Simulation summary

Formula, Symmetry, Theory, Atomic volume [Å3/atom]
ZnCd2MgS4, R3m, SevenNet-0 (machine-learned potential), 24
ReTi2WS8, P-6m2, PBE+D3(BJ), 18